Simulation summary

[DFT-HSE06] Nb3MoAl2C2 in P3m1, no. 156, Ta incorporated on the Nb sublattice (Ta_Nb) (site 1 of 3), 1 in 12: density of states within about 0.4 eV of the Fermi energy = 0.295 states/eV per atom